DFT results

| Crystal | Space group | Functional | Result |
|---|---|---|---|
| layered perovskite Sr2Nb2O7 | Cmc21, orthorhombic | r²SCAN | mean Bader charge on strontium atoms 1.66 e; mean Bader charge on niobium atoms 2.83 e; mean Bader charge on oxygen atoms -1.28 e |
| strontium zirconium fluoride (SrZrF6) | Fm-3m, cubic | r²SCAN | mean Bader charge on strontium atoms 1.77 e; mean Bader charge on zirconium atoms 2.90 e; mean Bader charge on fluorine atoms -0.78 e |
| CaNi2(VO)2(PO4)4 | Pmc21, orthorhombic | r²SCAN+U | mean Bader charge on calcium atoms 1.68 e; mean Bader charge on nickel atoms 1.44 e; mean Bader charge on vanadium atoms 2.42 e; mean Bader charge on phosphorus atoms 3.88 e; mean Bader charge on oxygen atoms -1.39 e |
| scandium rhodium silicide (ScRh2Si2) | I4/mmm, tetragonal | r²SCAN | mean Bader charge on scandium atoms 1.66 e; mean Bader charge on rhodium atoms -1.17 e; mean Bader charge on silicon atoms 0.34 e |
| potassium neptunium nitride (KNpN2) | C2/m, monoclinic | r²SCAN | mean Bader charge on potassium atoms 0.78 e; mean Bader charge on neptunium atoms 2.18 e; mean Bader charge on nitrogen atoms -1.48 e |
| MgWTe3O12 | P2, monoclinic | r²SCAN | mean Bader charge on magnesium atoms 1.77 e; mean Bader charge on tungsten atoms 3.15 e; mean Bader charge on tellurium atoms 3.11 e; mean Bader charge on oxygen atoms -1.19 e |
| Mn3Fe intermetallic | Pmm2, orthorhombic | r²SCAN | mean Bader charge on manganese atoms 0.08 e; mean Bader charge on iron atoms -0.25 e |
| AgAsSe3F6 | C2/m | r²SCAN+rVV10 | mean Bader charge on silver atoms 0.55 e; mean Bader charge on arsenic atoms 3.25 e; mean Bader charge on selenium atoms 0.14 e; mean Bader charge on fluorine atoms -0.70 e |
| lanthanum nickel copper silicide (La2Ni3CuSi4) | P-4m2, tetragonal | r²SCAN | mean Bader charge on lanthanum atoms 1.52 e; mean Bader charge on nickel atoms -0.66 e; mean Bader charge on copper atoms -0.32 e; mean Bader charge on silicon atoms -0.18 e |
| La4MgIn2 intermetallic | R-3m, rhombohedral | r²SCAN | mean Bader charge on lanthanum atoms 0.96 e; mean Bader charge on magnesium atoms 0.28 e; mean Bader charge on indium atoms -2.07 e |
| Pd12Pt3Al | P4/mmm | r²SCAN | mean Bader charge on palladium atoms -0.09 e; mean Bader charge on platinum atoms -0.23 e; mean Bader charge on aluminum atoms 1.83 e |
| Ti3Ni4Al intermetallic | P4/mmm, tetragonal | r²SCAN | mean Bader charge on titanium atoms 1.37 e; mean Bader charge on nickel atoms -1.38 e; mean Bader charge on aluminum atoms 1.41 e |
| VFePd2 | P4/mmm | r²SCAN | mean Bader charge on vanadium atoms 1.09 e; mean Bader charge on iron atoms 0.36 e; mean Bader charge on palladium atoms -0.73 e |
| barium copper arsenide (BaCu2As4) | Fddd, orthorhombic | r²SCAN | mean Bader charge on barium atoms 1.42 e; mean Bader charge on copper atoms 0.15 e; mean Bader charge on arsenic atoms -0.43 e |
| yttrium scandium iridium germanide (YScIr2Ge4) | Immm, orthorhombic | r²SCAN | mean Bader charge on yttrium atoms 1.79 e; mean Bader charge on scandium atoms 1.60 e; mean Bader charge on iridium atoms -1.44 e; mean Bader charge on germanium atoms -0.13 e |
| Fe3Co5 intermetallic | Amm2, orthorhombic | r²SCAN | mean Bader charge on iron atoms 0.18 e; mean Bader charge on cobalt atoms -0.11 e |
| CsSi3O6(OH) | P212121, orthorhombic | r²SCAN | mean Bader charge on cesium atoms 0.92 e; mean Bader charge on hydrogen atoms 0.67 e; mean Bader charge on silicon atoms 3.34 e; mean Bader charge on oxygen atoms -1.66 e |
| strontium niobium tungsten nitride (Sr2NbWN5) | Cmc21, orthorhombic | r²SCAN | mean Bader charge on strontium atoms 1.54 e; mean Bader charge on niobium atoms 2.27 e; mean Bader charge on tungsten atoms 2.38 e; mean Bader charge on nitrogen atoms -1.54 e |
| Sc6PdAl3 | P21/m | r²SCAN | mean Bader charge on scandium atoms 1.25 e; mean Bader charge on palladium atoms -2.32 e; mean Bader charge on aluminum atoms -1.73 e |
| ScAsS3 | Pnma | r²SCAN+rVV10 | mean Bader charge on scandium atoms 1.85 e; mean Bader charge on arsenic atoms 0.91 e; mean Bader charge on sulfur atoms -0.92 e |
| Ba2Cu2TeSeF2 | P4mm | r²SCAN | mean Bader charge on barium atoms 1.57 e; mean Bader charge on copper atoms 0.28 e; mean Bader charge on tellurium atoms -0.91 e; mean Bader charge on selenium atoms -1.06 e; mean Bader charge on fluorine atoms -0.86 e |
| strontium silver tin selenide (SrAg2SnSe4) | I222, orthorhombic | r²SCAN+rVV10 | mean Bader charge on silver atoms 0.29 e; mean Bader charge on strontium atoms 1.57 e; mean Bader charge on tin atoms 1.27 e; mean Bader charge on selenium atoms -0.86 e |
| dysprosium zirconium sulfide (Dy2ZrS5) | Pnma, orthorhombic | r²SCAN | mean Bader charge on dysprosium atoms 1.97 e; mean Bader charge on zirconium atoms 2.19 e; mean Bader charge on sulfur atoms -1.22 e |
| manganese nickel silicide (Mn2NiSi) | I-4m2, tetragonal | r²SCAN | mean Bader charge on manganese atoms 0.43 e; mean Bader charge on nickel atoms -0.42 e; mean Bader charge on silicon atoms -0.43 e |